Simulation summary

formula, symmetry, system, method, result
diamond cubic Si, Fd-3m, "interstitial H next to interstitial O, charge -1, Cs symmetry", r²SCAN, H-Si bond distance at the defect in the 64-site cell with one k-point 1.629 angstrom; minimum O-Si bond distance at the defect in the 64-site cell with one k-point 1.603 angstrom; net integrated spin magnetization 0 Bohr magnetons
4H-carborundum, P6_3mc, "Si–H defect pair (Si_C–H_i), 4H polytype, charge +1, Cs symmetry", RPBE at r²SCAN's lattice, d_min(H–Si) at the defect 1.497 angstrom
alpha-quartz silicon dioxide, P3_221, "Hf–H defect pair (Hf_Si–H_i), charge -1, C1 symmetry", HSE06 at r²SCAN's lattice, H-Si bond distance at the defect in the 72-site cell with one k-point 1.750 angstrom